Within GGA-PBEsol, NiCuAl [F-43m] is found to have a calculated density of 5.972 g/cc, a mean NN distance of 2.380 angstrom, an a-axis length of 5.495 angstrom and a ⟨dNN⟩ (Ni site, 4-fold coordination) of 2.380 angstrom. Within r²SCAN, KScHf2O6 [Amm2] is found to have a cell volume per atom of 13.6 Å³ per atom. Hg3NiO4 [P63mc] was studied in PBE+U, where its theoretical gap between occupied and unoccupied bands at the sampled k-points (may overestimate the band gap, reported as 0 below 0.1 eV) equals 0.18 eV. Within GGA-PBEsol, Lu2CoRu5B4 [Cmmm] (-1% equibiaxial strain in (010)) is found to have a cell volume per atom of 12.2 Å³ per atom. Within GGA-PBEsol, MgCuO2 [P-6m2] (remark: doubtful: a missing or small moment may come from starting with too little spin, or none) is found to have a theoretical VBM–CBM gap of 0.00 eV. Within HSEsol, pyrochlore Yb2Ti2O7 (+3% equibiaxial strain in (001)) (remark: 4f levels left out) is found to have a theoretical VBM–CBM gap of 3.76 eV. Within HSE06, a two-dimensional crystal of CdSe is found to have a theoretical VBM–CBM gap of 2.19 eV. willemite-II Si3N4 [I-43d] (-1% equibiaxial strain in (111)) was studied in SCAN, where its energy difference ΔE with respect to the unstrained lattice equals 4.262 meV per atom and its mean in-plane stress (negative in compression) equals -6.781 GPa. Within GGA-PBEsol, InAl2P3 [P3m1] is found to have a directionally averaged hole effective mass (harmonic mean) of 0.297 m₀. Within GGA-PBEsol, Na2PtH4 [I4/mmm] (remark: doubtful) is found to have a directionally averaged hole effective mass (harmonic mean) of 2.011 m₀. Zn6MoWN8 [Pm] (+1.5% biaxial strain in (010), no Poisson relaxation) was studied in MACE-MPA-0 (machine-learned potential), where its energy difference ΔE with respect to the unstrained lattice equals 5.177 meV per atom and its mean in-plane stress (negative in compression) equals 4.231 GPa. HfZrRu2O8 [C222] was studied in SevenNet-l3i5 (machine-learned potential) (remark: not the ground state), where its bulk modulus B equals 202 GPa. TaIrO4 [P21/c] was studied in MACE-MPA-0 (machine-learned potential), where its isotropic shear modulus μ (Hill approximation) equals 91.30 GPa, its Young's modulus E in the Hill approximation equals 245.4 GPa, its Poisson's ratio (Voigt–Reuss–Hill average) equals 0.344, its polycrystalline longitudinal elastic wave velocity vl equals 5.803 km s⁻¹, its polycrystalline transverse sound velocity equals 2.829 km s⁻¹ and its θD from the mean sound velocity equals 430.7 K. K2TaNbO6 [P4/mmm] (-0.5% equibiaxial strain in (110)) was studied in GGA-PBEsol, where its a-axis length equals 3.985 angstrom, its c lattice constant equals 7.937 angstrom, its calculated density equals 5.904 g/cc, its mean NN distance equals 2.151 angstrom, its shortest bond length from K to its first coordination sphere equals 2.805 angstrom and its longest K–neighbour distance in the first coordination sphere equals 2.830 angstrom. ScAlSb2 [P3m1] (external pressure of 4 GPa) was studied in GW (G0W0@PBEsol), where its theoretical VBM–CBM gap equals 1.54 eV. CaF2 [Fm-3m] (-3% biaxial strain in (001), no Poisson relaxation) was studied in r²SCAN (remark: doubtful: it includes the strain energy of another functional's geometry), where its energy difference ΔE with respect to the unstrained lattice equals 19.79 meV per atom.